First-principles data

MgSc4Co5 (space group P4/mmm, no. 123) was studied in optB88-vdW (remark: doubtful: it includes the strain energy of another functional's geometry), where its ΔEf equals -0.34 eV/atom.